[DFT-r2SCAN] TaW (P2/m), (010) surface, 11.3 Å film: surface energy γ = 3.02 J m-2
[PBE+D3(BJ)] tetragonal In3P2As(100) slab (I-4m2), 8.5 Å thick layer (remark: doubtful: it includes the strain energy of another functional's geometry): surface energy γ = 0.73 J m-2
[DFT-PBEsol] trigonal HfZr2N3(10-10) slab (P-3m1), 5.5 Å thick layer: surface energy γ = 2.86 J m-2
[DFT-PBEsol] δ′-Ti2N(110) slab, 7.3 Å thick layer: surface energy γ = 3.03 J m-2
[DFT-PBE] tetragonal LiSc2Ga2(100) slab (P4/mbm), 13.7 Å thick layer: surface energy γ = 1.36 J m-2
[DFT (LDA)] rhombohedral Rh2O3(0001) slab (R-3c), 4.7 Å thick layer: surface energy γ = 1.78 J m-2
[rSCAN] Na2Te (Fm-3m), (311) surface, 8.7 Å film (remark: doubtful: it includes the strain energy of another functional's geometry): surface energy γ = 0.50 J m-2
[DFT-r2SCAN] orthorhombic Nb2O5(010) slab (Pmmn), 6.4 Å thick layer: surface energy γ = 0.82 J m-2
[DFT (LDA)] trigonal CoSi2(11-20) slab (P-3m1), 5.6 Å thick layer (remark: doubtful: it includes the strain energy of another functional's geometry): surface energy γ = 1.70 J m-2
[DFT-PBE] monoclinic Nb6C5(110) slab, 4.5 Å thick layer: surface energy γ = 2.76 J m-2
[revPBE] orthorhombic In2GaP2As(010) slab (Imm2), 8.2 Å thick layer (remark: doubtful: it includes the strain energy of another functional's geometry): surface energy γ = 0.48 J m-2
[DFT-PBEsol] trigonal GaAl2N3(11-20) slab (P3m1), 6.2 Å thick layer: surface energy γ = 2.24 J m-2
[DFT (LDA)] hexagonal TiClF(11-20) slab (P63/mmc), 4.0 Å thick layer: surface energy γ = 0.38 J m-2
[DFT-PBEsol] InGaO3 (R3c), (11-20) surface, 10.5 Å film: surface energy γ = 1.28 J m-2
[PET-OMat-S (machine-learned potential)] ScCd3 (P63/mmc), (0001) surface, 9.6 Å film: surface energy γ = 0.79 J m-2
[RPBE+D3] wurtzite InP (P63mc), (10-10) surface, 14.2 Å film (remark: doubtful: it includes the strain energy of another functional's geometry): surface energy γ = 0.66 J m-2; vs expt.: InP (F-43m): surface energy 0.86 J/m² (single crystal, (110) face, indentation bend fracture)
[PET-OMat-S (machine-learned potential)] orthorhombic CdHgZnTe3(100) slab (Imm2), 4.5 Å thick layer: surface energy γ = 0.13 J m-2
[DFT-PBEsol] trigonal InGaP2(11-20) slab (P3m1), 8.1 Å thick layer (remark: doubtful: it includes the strain energy of another functional's geometry): surface energy γ = 0.60 J m-2
[DFT-PBE] tetragonal Ta2NbC3(110) slab (I4/mmm), 6.7 Å thick layer: surface energy γ = 1.54 J m-2
[WC] zinc-blende InSb(110) slab, 13.8 Å thick layer (remark: doubtful: it includes the strain energy of another functional's geometry): surface energy γ = 0.46 J m-2
[MACE-MPA-0 (machine-learned potential)] orthorhombic PbSiGe2(100) slab (Pmn21), 4.2 Å thick layer: surface energy γ = 0.41 J m-2
[PET-OMAD-S (machine-learned potential)] orthorhombic FeTeSe(100) slab (Pmn21), 7.5 Å thick layer: surface energy γ = 1.08 J m-2
[DFT-PBE] orthorhombic KCNS(010) slab, 9.9 Å thick layer (remark: doubtful: it includes the strain energy of another functional's geometry): surface energy γ = 0.16 J m-2
[vdW-DF-cx] hexagonal TaSi2(0001) slab, 11.0 Å thick layer (remark: doubtful: it includes the strain energy of another functional's geometry): surface energy γ = 2.77 J m-2